{"compound": "SiO2(101) (α-cristobalite, single SiOH: 4.9 nm⁻²)", "system": "surface O atom (bonded to H and Si, and to Zr of the adsorbate; donating an H bond to O; 0.1 Å below the adsorbate-free surface's top heavy atom) beside intact adsorbed ZrCl4, surface coverage 0.61 nm⁻²", "method": "PBEsol ΔSCF on r²SCAN+rVV10 geometries", "remark": "its lab check passed, but had no case like this", "O 1s core-electron binding energy (CEBE) from the adsorbate-free substrate's vacuum level on a scale anchored to one measured line [eV]": 539.07, "EB(O 1s) − EB(substrate O 1s) [eV]": 1.13}